ordered In0.5Al0.5ScO3 [R3] / PBE (remark: doubtful: it includes the strain energy of another functional's geometry) / mixing energy relative to InSc3O6 and InAl3O6 in the R3 structure 14.17 meV atom⁻¹